Computed values

According to RPBE//rev-vdW-DF2, the reaction Ni(CH2CHCH2)(Cp)* → Ni(Cp)* + CH2CHCH2* on Si-terminated NiSi2(111) precovered with 15.6 Ni per nm² (1.15 nm² cell) (remark: DFT didn't follow the whole path) has a barrier height from the adsorbed reactant to the transition state of 0.46 eV, a reverse reaction barrier with respect to separately adsorbed products of 1.27 eV and a saddle-point energy with respect to the gaseous reactant of 0.12 eV.
At the optB88-vdW//rev-vdW-DF2 level, CHC(ads) → CH(ads) + C(ads) on Ir(100) (remark: the same calculation in rev-vdW-DF2 missed its lab check) shows a barrier height from the adsorbed reactant to the transition state of 1.40 eV.
According to optB88-vdW//rev-vdW-DF2, SiCl4* → SiCl3* + Cl* on Si-terminated RhSi(011) (MnP type, b < a < c) with 20.2 Rh nm⁻² preadsorbed (1.58 nm² cell) (remark: the same calculation in rev-vdW-DF2 missed its lab check on clean surfaces' barriers; the saddle is mainly another motion than the bond's breaking) has a barrier height from the adsorbed reactant to the transition state of 0.18 eV and a saddle-point energy with respect to the gaseous reactant of -0.70 eV.
At the r2SCAN+rVV10//rev-vdW-DF2 level, the reaction AlH3(N(CH3)3)* → AlH2(N(CH3)3)* + H* on Al-terminated θ-CuAl2(001) precovered with 2.2 hfac per nm² (1.83 nm² cell, hfac: hexafluoroacetylacetonate) (remark: the same calculation in rev-vdW-DF2 missed its lab check on clean surfaces' barriers; the surface itself rearranges; the layer rearranges into a lower form than its reference; the layer has a lower arrangement that the search missed; counts from the reactant's rearranged layer; the top may be too high, as its layer is in a higher form than the reactant's; the search may have missed a lower arrangement of the layer) shows a barrier height from the adsorbed reactant to the transition state of 0.62 eV.
According to rev-vdW-DF2, the reaction Rh(C2H4)2(Cp)* → Rh(cyclo[CCHCHCHCH])(C2H4)2* + H* on Rh(100) (remark: this method missed its lab check; an adsorbate's ring lies on the surface, and has nearly left its metal; the barrier may be far too high, as the path may not begin at the reactant's lowest pose) has a barrier height from the adsorbed reactant to the transition state of 0.44 eV.
According to rev-vdW-DF2, SiBrI* dissociation to SiI* and Br* on C54-phase TiSi2(131) with mixed Si/Ti termination (indexed with a < b < c) (remark: this method missed its lab check; a bond is so stretched that an adsorbate may be little more than its pieces; further bonds break past the saddle) has a barrier height from the adsorbed reactant to the transition state of 0.00 eV.
According to optB88-vdW//rev-vdW-DF2, the splitting of CHCHCHCHCH* into CHCHCHCH* and CH* on the Ni2Al3(10-11) surface with aluminum as the outermost layer (remark: the same calculation in rev-vdW-DF2 missed its lab check) has a barrier height from the adsorbed reactant to the transition state of 0.86 eV.
At the RPBE//rev-vdW-DF2 level, the elementary step SiH3N(CH3)2(ads) → SiH2N(CH3)2(ads) + H(ads) on CsCl-structured RuSi(110) terminated by both Ru and Si, at PF3 precoverage of 3.1 nm⁻² (0.97 nm² cell) shows a barrier height from the adsorbed reactant to the transition state of 0.18 eV, a saddle-point energy with respect to the gaseous reactant of 0.02 eV and a transition-state energy relative to that on the clean surface, both referenced to the gas phase of 0.74 eV.
According to r2SCAN+rVV10//rev-vdW-DF2, the elementary step CH3CH2OH* → CH2CH2OH* + H* on O-covered Mo(110) with 10.7 preadsorbed O atoms per nm² (1.12 nm² cell) (remark: the same calculation in rev-vdW-DF2 missed its lab check on clean surfaces' barriers; the layer has a lower arrangement that the search missed; the layer rearranges into a higher form than its reference, and a lower one may exist) has a barrier height from the adsorbed reactant to the transition state of 1.05 eV and a transition-state energy relative to that on the clean surface, both referenced to the gas phase of 0.15 eV.
At the rev-vdW-DF2 level, the loss of one H atom from adsorbed Pt(CH2CHCH2) to the Pt(111) surface, leaving Pt(CH2CCH2)* and H* (remark: this method missed its lab check) shows a barrier height from the adsorbed reactant to the transition state of 1.07 eV.
According to RPBE//rev-vdW-DF2, the reaction cyclo[CH2CH2CH2CH2CH2]* → cyclo[CH2CH2CH2CH2CH]* + H* on Sc/Si-terminated ScSi(010) (axes c < a < b) (remark: the reactant is unbound in this method, so this means little) has a barrier height from the adsorbed reactant to the transition state of 1.28 eV.
According to RPBE//rev-vdW-DF2, the reaction RuCp2* → Ru(cyclo[CCHCHCHCH])(Cp)* + H* on Al-terminated RuAl(100) precovered with 16.1 H per nm² (1.61 nm² cell) (remark: the barrier may be too high, as the path starts above the reactants' lowest state; the barrier may be too low, as DFT didn't follow the whole path) has a barrier height from the adsorbed reactant to the transition state of 1.05 eV.